{"formula": "Heusler SnCrRu2", "xc": "r2SCAN", "localised surface plasmon Q factor (−ε1/ε2) for 633 nm light": 0.00, "reflectivity at 633 nm [%]": 59, "a* − b*": -1.1}
{"formula": "Cr4GeSe8", "sg": "F-43m", "xc": "r2SCAN", "localised surface plasmon Q factor (−ε1/ε2) for 633 nm light": 0.00, "reflectivity at 633 nm [%]": 37, "avg. imaginary dielectric constant from band-to-band transitions (800–2500 nm)": 5.2, "mean absorption cross section per unit volume of a small sphere in water at wavelengths from 700 to 1350 nm [μm² per μm³]": 3.17, "mean absorption cross section per unit volume of a small sphere in water at wavelengths from 400 to 700 nm [μm² per μm³]": 9.3}